DFT-LDA run on HfO2 in the polar orthorhombic Pca2_1 structure with Mg replacing 3.12% of the cations and O vacancies on 1.56% (compensating) and 1.56% (uncompensated) of the O sites, stress-free, one quasi-random Hf31MgO62 cell, single domain, axis 1 the long one and 3 along the polarization as counted from fluorite (remark: not checked against measurements) finished: elastic constant C11 = 405 GPa, elastic constant C22 = 395 GPa, elastic constant C33 = 389 GPa, elastic constant C23 = 136 GPa, elastic constant C13 = 132 GPa, elastic constant C12 = 164 GPa
DFT (r2SCAN) run on amorphous In-Ga-Zn-O (In:Ga:Zn = 1:2:1), 24 non-hydroxyl O atoms (those within 4 Å of the defect) at an O vacancy with two H 2.2 and 4.7 Å away (charge +2; as one H on metal and a hydroxyl; the missing O was bonded to 2 In, 1 Ga and 1 Zn; the metals nearest to the vacant site are Zn at 2.0 Å, Ga at 2.1 Å, In at 2.5 Å, In at 2.9 Å and Ga at 3.2 Å) (remark: not checked against measurements; a learned potential made the glass; without the cell's charged background, about 0.2 eV higher per unit of positive charge) finished: mean O 1s binding energy shift in the initial-state approximation, relative to the same atoms without the defect = 0.13 eV
transition-state theory on rev-vdW-DF2//r2SCAN+rVV10 run on (0001) surface of β-Si3N4 covered with NH2 (6.0 nm⁻²) and NH (6.0 nm⁻²), reaction N-Si(NCO)3* + NH3 → N-Si(NCO)2(NH2)* + HNCO (co-reactant's ligand exchange; following N-H* + Si(NCO)4 → N-Si(NCO)3* + HNCO; the grafted Si is bonded to one NH of the surface), 1.50 nm² cell (remark: r2SCAN+rVV10 missed its lab check on barriers; a higher saddle may lie on the way; the products lie above the transition state) finished: log10 k for the surface reaction of the adsorbed reactant (k in s⁻¹, 300 °C) = 7.8, log10 k for the surface reaction of the adsorbed reactant (k in s⁻¹, 400 °C) = 8.3
HSE06 ΔSCF on r2SCAN+rVV10 geometries run on fluorinated w-ZnO(10-10), 11.9 F nm⁻², surface F atom (bonded to Zn, and to Hf of the adsorbate; 0.3 Å below the adsorbate-free surface's top heavy atom) beside intact adsorbed HfCl4, coverage 0.75 per nm² (remark: its lab check passed, but had no case like this; the surface is metastable, as it has a lower form; at best metastable, as a reacted form is lower; a bond of the surface opens) finished: F 1s binding energy (referenced to the vacuum level of the adsorbate-free surface, calibrated to one measured line) = 692.14 eV
DFT (r2SCAN) run on added bromine atom in amorphous MoN, in one cell, at the most stable site, with nearby atoms Mo 2.51, Mo 2.52, Mo 2.60, N 2.64, Mo 2.67, N 2.72 Å away (remark: a most stable site has a host atom moved to another place, and a lower one may have been missed; a learned potential made the glass) finished: Br net atomic charge (Bader partitioning) = -0.52 e, approximate partial atomic volume of bromine = 11.1 Å³, largest single-atom displacement in the host matrix (species: N) = 2.93 Å
hybrid DFT (HSE06) run on MgO (magnesium monoxide) (Fm-3m), H_i-Ga_Mg complex, charge -1, spin 1/2, about C3v symmetry, nucleus: O with 5 Mg at 1.94 to 2.24 Å and 1 H at 2.08 Å, 2.29 Å from the atom with the most spin, mean of 3 alike (remark: this charge is never the stable one) finished: oxygen-17 hyperfine interaction tensor eigenvalue closest to zero = -7.70 MHz, principal component of A(¹⁷O) with the second-largest magnitude = -7.95 MHz, principal component of A(¹⁷O) with the largest absolute value = -23.6 MHz, core-polarization contribution to the ¹⁷O isotropic hyperfine coupling constant = 3.48 MHz
DD-r2SCAN run on zincblende zinc telluride, point defect Sn_Zn, net spin 1 μB at charge +1 and 0 μB at charge 0 (remark: such values missed their lab check) finished: photon energy of vertical emission on electron capture at charge +1, if radiative = 1.06 eV, vertical defect-to-conduction-band transition energy, initial charge 0 = 1.60 eV, vertical PL energy, valence band hole captured by the defect at q = 0 = 0.89 eV, vertical optical transition energy for hole ionization at q = +1 = 1.43 eV
PBEsol on r2SCAN geometries run on CoSi2 (cobalt disilicide) (Fm-3m), point defect Cr_Si (remark: not checked against measurements) finished: heat of solution of chromium (references: bulk Cr and bulk Si) = 0.87 eV